DFT results

gas-phase reaction CpMo(CO)2(CH2CHCH2) + SiCl4 → CpMo(CO)2Cl + SiCl3CH2CHCH2 | ωB97X-D3(BJ) | r(Mo–C) of the reacting bond in the first reactant 2.20 Å | first-reactant Mayer bond order for the Mo–C bond that undergoes reaction 1.98 | first reactant's Hirshfeld charge on molybdenum 0.38 e | bond distance d(Si–Cl) (reactant 2, reacting bond) 2.02 Å | Si–Cl Mayer bond order in the second reactant (reacting bond) 1.25 | silicon partial charge in reactant 2 (Hirshfeld scheme) 0.34 e